We ran DFT (r2SCAN) on the (1 0 0) face of epsilon-HFeO2 (thickness t = 8.3 Å) and found that its largest on-site spin moment is 4.173 μB.